DFT results

alpha-quartz SiO2 (P3221), Mg on Si's site next to interstitial Na, in its lowest form at each charge
functional: r²SCAN
remark: the supercell may bias an open shell's anisotropy; depends on the cell's size; not checked against measurements
formation energy sensitivity to equibiaxial tensile strain in the (001) plane for the defect with charge 0, ∂E_form/∂ε: -170 meV/%
strain derivative of the defect formation energy for uniaxial stress along [100] (tensile strain positive), charge state 0, minimum over defect orientations: -126 meV/%
strain sensitivity of the defect formation energy under [100] uniaxial tensile stress, signed maximum over orientations (q = 0): -30 meV/%

rhombohedral LaAlO3 (R-3c), Ca on La's site next to Ca on La's site, in its lowest form at each charge
functional: HSE06
remark: rough, as the host's stress is far from linear; the supercell may bias an open shell's anisotropy; not checked against measurements
formation energy shift per percent of tensile biaxial (001) strain, q = -1, at EF = EV: 81 meV/%
minimum ∂E_form/∂ε over orientations, uniaxial tension along [100] with lateral relaxation, charge state -1, Fermi level at Ev: -37 meV/%
max. dE_f/dε over orientations (uniaxial stress ∥ [100], tensile ε > 0, q = -1, EF = E_VBM): 56 meV/%

corundum (alumina), Ge–C defect pair (Ge_Al–C_Al), in its lowest form at each charge
functional: r²SCAN
remark: the supercell may bias an open shell's anisotropy; not checked against measurements
formation energy shift per percent of tensile biaxial (001) strain, q = +1, at EF = EV: 205 meV/%
formation energy strain slope, uniaxial tension ∥ [100], q = +1, EF − E_VBM = 0: 72 meV/%

rutile tin dioxide, Re on the Sn site, in its lowest form at each charge
functional: r²SCAN
remark: the supercell may bias an open shell's anisotropy; not checked against measurements
formation energy shift per percent of tensile biaxial (001) strain, q = +2, at EF = EV: 109 meV/%
formation energy strain slope, uniaxial tension ∥ [100], q = +2, EF − E_VBM = 0: 22 meV/%

cubic Y2O3 (Ia-3), Ca on Y's site next to a vacancy of O, in its lowest form at each charge
functional: r²SCAN
remark: the supercell may bias an open shell's anisotropy; not checked against measurements
biaxial strain coefficient of the defect formation energy ((001) plane, tensile positive), lowest value over all orientations, charge state 0: -24 meV/%
biaxial strain coefficient of the defect formation energy ((001) plane, tensile positive), highest value over all orientations, charge state 0: -20 meV/%
strain derivative of the defect formation energy for uniaxial stress along [110] (tensile strain positive), charge state 0, minimum over defect orientations: -13 meV/%
strain sensitivity of the defect formation energy under [110] uniaxial tensile stress, signed maximum over orientations (q = 0): -3 meV/%